{"compound": "Ba2LaRh", "space_group": "P4/nmm", "system": "(101) surface, 4.0 Å film", "method": "r²SCAN+SOC", "remark": "doubtful: it includes the strain energy of another functional's geometry", "surface formation energy [J m-2]": 0.6}
{"compound": "PdNi", "space_group": "C2/m", "system": "(001) surface, 8.6 Å film", "method": "WC", "remark": "doubtful: it includes the strain energy of another functional's geometry", "surface formation energy [J m-2]": 2.2}
{"compound": "AuAl", "space_group": "P4/nmm", "system": "(001) facet, 5.3 Å film", "method": "LDA", "remark": "doubtful: it includes the strain energy of another functional's geometry", "surface formation energy [J m-2]": 1.0}
{"compound": "MgAu4CuAl2", "space_group": "R-3m", "system": "(10-10) surface, 6.4 Å film", "method": "r²SCAN+D3(BJ)-ATM", "remark": "doubtful: the cells may differ in a second way, such as a distortion that only some of them made, so their differences needn't come from the stated change", "surface formation energy [J m-2]": 1.2}
{"compound": "Ca2Ni", "space_group": "Cmcm", "system": "(001) facet, 4.0 Å film", "method": "r2SCAN", "surface formation energy [J m-2]": 0.7}
{"compound": "FeCoNi4", "space_group": "Pmm2", "system": "(110) surface, 4.0 Å film", "method": "MEAM (force field)", "surface formation energy [J m-2]": 1.7}
{"compound": "Ca2LaZn3", "space_group": "P4/mmm", "system": "(101) facet, 10.3 Å film", "method": "r2SCAN", "surface formation energy [J m-2]": 1.0}
{"compound": "TaIrRh", "space_group": "P6_3/mmc", "system": "(10-10) facet, 7.6 Å film", "method": "PET-OMAD-S (machine-learned potential)", "surface formation energy [J m-2]": 2.6}
{"compound": "CaPt3P", "space_group": "I4mm", "system": "(100) surface, 6.0 Å film", "method": "r2SCAN", "surface formation energy [J m-2]": 1.3}
{"compound": "Pd3Au4", "space_group": "Immm", "system": "(010) facet, 5.9 Å film", "method": "HSE06", "remark": "doubtful: it includes the strain energy of another functional's geometry", "surface formation energy [J m-2]": 1.3}
{"compound": "rutile TiO2", "system": "(001) facet, 5.9 Å film", "method": "LDA", "remark": "doubtful: it includes the strain energy of another functional's geometry", "surface formation energy [J m-2]": 1.5, "experimental value": "TiO2 (rutile, P42/mnm): mean surface energy 2.2 J/m² (anhydrous surface)"}
{"compound": "BiMnO3", "space_group": "Pnma", "system": "(001) surface, 5.4 Å film", "method": "r2SCAN", "surface formation energy [J m-2]": 0.5}
{"compound": "Pd2TeSe6", "space_group": "P-31m", "system": "(11-20) surface, 6.7 Å film", "method": "r2SCAN", "surface formation energy [J m-2]": 0.2}
{"compound": "HfTiNiSi3", "space_group": "Amm2", "system": "(010) facet, 7.4 Å film", "method": "PBEsol", "surface formation energy [J m-2]": 1.9}
{"compound": "RuPt2Au", "space_group": "R-3m", "system": "(11-20) facet, 8.3 Å film", "method": "r2SCAN", "surface formation energy [J m-2]": 2.0}
{"compound": "Ti2Mn3Si", "space_group": "P6_3/mmc", "system": "(10-10) facet, 8.2 Å film", "method": "PBEsol", "surface formation energy [J m-2]": 3.0}
{"compound": "CoPd2Al3", "space_group": "P4/mmm", "system": "(101) facet, 11.1 Å film", "method": "r2SCAN", "surface formation energy [J m-2]": 2.0}
{"compound": "CaNiSi2", "space_group": "Cmcm", "system": "(001) surface, 3.9 Å film", "method": "LDA", "remark": "doubtful: it includes the strain energy of another functional's geometry", "surface formation energy [J m-2]": 1.6}
{"compound": "Zr6AlO", "space_group": "R-3", "system": "(11-20) facet, 8.4 Å film", "method": "PBEsol", "surface formation energy [J m-2]": 2.0}
{"compound": "RbTlCdSe2", "space_group": "C2/m", "system": "(010) facet, 4.4 Å film", "method": "PBEsol+D3(BJ)", "remark": "doubtful: it includes the strain energy of another functional's geometry", "surface formation energy [J m-2]": 0.5}
{"compound": "BeHgS2", "space_group": "R3m", "system": "(11-20) facet, 9.3 Å film", "method": "MACE-MPA-0 (machine-learned potential)", "surface formation energy [J m-2]": 0.0}
{"compound": "In3PAs2", "space_group": "Imm2", "system": "(100) facet, 4.3 Å film", "method": "SevenNet-0 (machine-learned potential)", "surface formation energy [J m-2]": 0.4}
{"compound": "Y4Pd2Ag", "space_group": "R-3m", "system": "(10-11) facet, 8.4 Å film", "method": "HISS", "remark": "doubtful: it includes the strain energy of another functional's geometry", "surface formation energy [J m-2]": 0.9}
{"compound": "CaMgAuAl", "space_group": "C2/m", "system": "(001) facet, 7.6 Å film", "method": "optPBE-vdW", "remark": "doubtful: it includes the strain energy of another functional's geometry", "surface formation energy [J m-2]": 0.9}